DFT results

According to HSE, a nitrogen dopant on an oxygen site (N_O) in ordered Hf₀.₅Zr₀.₅O₂ [No. 4] (ordered alloy, 2a site coordinated by 2 Zr, 1 Hf and 1 O at an average distance of 2.21 Å) has a nearest-neighbour distance dNN of N (neighbour: Zr), charge -1 of 1.99 Å and an off-centre displacement of the N atom at charge -1 of 0.02 Å.